Q: What does r²SCAN+rVV10 give for Ru on the Cu site in chalcostibite CuS2Sb (1 in 8) (remark: doubtful: it includes the strain energy of another functional's geometry)?
A: The ΔE_sub is 1.86 eV.

Task: estimate the r²SCAN+D3(BJ) result for F on the Cl site (next to 1 Ag) in double perovskite AgAuCl6Cs2 (#139) (1 in 24).
Answer: ΔE_sub -0.84 eV

Q: What does rVV10 give for Cl on the Se site (site 5 of 5) in SSeZr (#156) (1 in 15)?
A: The ΔE_sub is -0.90 eV.

Q: What does BEEF-vdW give for Fe on the Al site (site 2 of 2) in ordered In0.75Al0.25As (#8) (1 in 6) (remark: doubtful: it includes the strain energy of another functional's geometry)?
A: The ΔE_sub is 1.99 eV.

Q: What does DFT (r2SCAN) give for In on the Al site (5-fold site) in Ag2Al2Y (#67) (1 in 12)?
A: The ΔE_sub is 0.26 eV.

Task: estimate the DFT (r2SCAN) result for Mo on the Fe site in BFe2 (#140) (1 in 16) (remark: doubtful: it includes the strain energy of another functional's geometry).
Answer: ΔE_sub 0.91 eV

Q: What does r²SCAN+rVV10 give for Cr on the W site in C4SiTi2W (#156) (1 in 4)?
A: The ΔE_sub is -0.79 eV.

Task: estimate the r²SCAN+SOC result for Au on the Si site in A15 Nb3Si (1 in 8).
Answer: ΔE_sub 0.93 eV

Q: What does rev-vdW-DF2 give for Ca on the Mg site in MgNiP (#129) (1 in 16) (remark: doubtful: it includes the strain energy of another functional's geometry)?
A: The ΔE_sub is -0.53 eV.

Task: estimate the DFT (r2SCAN) result for Co on the Pt site (6-fold site) in Pt2RbS3 (#166) (1 in 8) (remark: doubtful: it includes the strain energy of another functional's geometry).
Answer: ΔE_sub 0.84 eV

Q: What does PET-OMat-S (machine-learned potential) give for K on the Rb site in Mo3RbS3 (#176) (1 in 4)?
A: The ΔE_sub is 0.09 eV.

Task: estimate the DFT (PBEsol) result for a substitutional vanadium atom in bcc Cr (1 in 32).
Answer: ΔE_sub -0.36 eV

Task: estimate the hybrid DFT (HSE06) result for Sn substituting for P (site 2 of 2) in Al3P2As (P21) (1 in 16) (remark: doubtful: it includes the strain energy of another functional's geometry).
Answer: ΔE_sub 3.38 eV

Q: What does DFT (r2SCAN) give for Mo on the Si site in Si2Ta (#153) (1 in 18)?
A: The ΔE_sub is 2.24 eV.

Q: What does DFT (r2SCAN) give for Mn on the Fe site (next to 1 Co, 10 Fe and 3 Pd) in CoFe6Pd (#166) (1 in 24)?
A: The ΔE_sub is -0.01 eV.

Q: What does DFT (r2SCAN) give for O substituting for C (next to 3 Hf and 3 Zr) in Hf2Zr2C3 (P-1) (1 in 12)?
A: The ΔE_sub is -3.47 eV.

Task: estimate the DFT (PBEsol) result for Al on the Zn site (site 1 of 3) in ordered Cd0.25Zn0.75Se (#8) (1 in 12).
Answer: ΔE_sub 0.79 eV

Q: What does r²SCAN+D3(BJ) give for Sb substituting for S (site 2 of 5) in Sn2Pt2S5Se3 (Pm) (1 in 10)?
A: The ΔE_sub is 1.73 eV.

Q: What does DFT (PBEsol) give for Al substituting for Zn (site 1 of 2) in Mg8LaZn4 (I4/mmm) (1 in 16)?
A: The ΔE_sub is 0.02 eV.

Task: estimate the PET-OMat-S+D3(BJ) (machine-learned potential) result for Pb on the Sc site in Li2ScSe4Y (#10) (1 in 4).
Answer: ΔE_sub 3.90 eV

Q: What does r²SCAN+SOC give for Cu on the Ag site (site 3 of 3) in Ag6SnZn6 (#12) (1 in 12) (remark: doubtful: the cells may differ in a second way, such as a distortion that only some of them made, so their differences needn't come from the stated change)?
A: The ΔE_sub is 0.12 eV.

Task: estimate the AM05 result for Zn on the Ag site in AgAsNi2O6 (#146) (1 in 4) (remark: doubtful: it includes the strain energy of another functional's geometry).
Answer: ΔE_sub -3.01 eV

Task: estimate the BEEF-vdW result for a substitutional Cr atom in Si-III (1 in 64) (remark: doubtful: it includes the strain energy of another functional's geometry).
Answer: ΔE_sub 1.51 eV

Q: What does SevenNet-0+D3(BJ) (machine-learned potential) give for Te substituting for P (site 2 of 2) in CdP2 (Pna21) (1 in 16)?
A: The ΔE_sub is 0.55 eV.